CoAlSi (space group P21/m) | r2SCAN | unscreened intraband plasma energy: 4.30 eV | smallest eigenvalue of the unscreened plasma frequency tensor: 4.04 eV | lowest plasmon energy: 19.49 eV | opaque-surface solar absorptance α_sol: 50 % | daylight transmittance of a 10 nm film: 36 % | hyperbolic bandwidth: 0.00 eV